Q: What does r²SCAN ΔSCF on r²SCAN+rVV10 geometries give for a Cl atom (bonded to Al; one of 3 alike) of intact adsorbed AlCl3 on amorphous SiO2 bearing 4.1 silicon-bound CH3 groups per square nanometer (θ = 0.69 nm⁻²) (remark: not checked against measurements; one small patch, and a learned potential made the glass)?
A: The Cl 2p3/2 binding energy minus that of Cl bonded to Al in gaseous AlCl3 is -2.60 eV, the Cl 2p3/2 XPS shift due to initial-state effects, relative to Al-bound Cl in AlCl3 vapor is -1.84 eV and the final-state component ΔE_final of the Cl 2p3/2 shift from Cl bonded to Al in AlCl3 gas is -0.76 eV.